First-principles data

Task: estimate the HISS result for an As dangling bond (backed by one Al, one Ga and one In) with added NH2 near the interface of Al2O3 on As-terminated In0.5Ga0.5As(001) (bottom As-terminated (001) In0.5Ga0.5As/Al2O3 interface #2, site 0.8 Å into In0.5Ga0.5As) (remark: one site in one model; the site was built around H, so may be tight; a lower structure may be missing; the passivant also bonds to other atoms; not checked against measurements).
Answer: binding energy (positive if bound) relative to a free NH2 radical, Fermi level at the CBM of In0.5Ga0.5As 2.59 eV